Simulation summary

[LAK ΔSCF on r2SCAN geometries] amorphous In-Zn oxide (In:Zn = 1:1), O atom (of a hydroxyl; neighbours Zn at 2.06 Å (which has 5 O), Zn at 2.14 Å (6 O), In at 2.18 Å (6 O); H at 0.972 Å; 0.97 Å from the defect) at interstitial H (charge +1; as a hydroxyl; nearest metals Zn at 2.5 Å, Zn at 2.5 Å, Zn at 2.5 Å, In at 2.7 Å and In at 2.8 Å) (remark: a learned potential made the glass; includes a lasting rearrangement of the glass; without the cell's charged background, about 0.2 eV higher per unit of positive charge): oxygen 1s core-level binding energy minus its mean value in the film without defects = 1.85 eV
[HSE06] monoclinic HfO2, substitutional tungsten on the hafnium site paired with substitutional aluminum on the hafnium site, in its lowest form at each charge (remark: not checked against measurements): formation enthalpy change ΔHf of the defect (q = +1, EF = E_VBM) at -1.5% hydrostatic volumetric strain = -190 meV, formation enthalpy change ΔHf of the defect (q = +1, EF = E_VBM) at +1.5% hydrostatic volumetric strain = 166 meV, change in defect formation energy at -2% biaxial strain in the (001) plane for charge state +1, with the Fermi level at the VBM = -728 meV, change in defect formation energy at +2% biaxial strain in the (001) plane for charge state +1, with the Fermi level at the VBM = 460 meV, formation energy relative to the unstrained crystal at -1% strain under [100] uniaxial stress, charge +1, Fermi energy at the valence band edge = -105 meV, formation energy relative to the unstrained crystal at +1% strain under [100] uniaxial stress, charge +1, Fermi energy at the valence band edge = 106 meV